First-principles data

According to scalar-relativistic r2SCAN, a pair of neutral Au and Hg atoms in vacuum (lowest electronic state found) has a highest occupied molecular orbital (HOMO) energy at r = 0.45 Å of -4.05 eV, a highest occupied molecular orbital (HOMO) energy at r = 0.5 Å of -4.20 eV, a highest occupied molecular orbital (HOMO) energy at r = 0.6 Å of -1.99 eV, a highest occupied molecular orbital (HOMO) energy at r = 0.7 Å of -2.25 eV, a highest occupied molecular orbital (HOMO) energy at r = 0.8 Å of -2.92 eV and a highest occupied molecular orbital (HOMO) energy at r = 0.9 Å of -4.18 eV.